Simulation summary

crystal, space group, case, functional, remark, substitutional energy [eV]
Hf2SSeTe2, P3m1, "Zr_Hf defect (site 2 of 4), 1 in 12", PET-OMAD-S (machine-learned potential), doubtful: it includes the strain energy of another functional's geometry, -0.17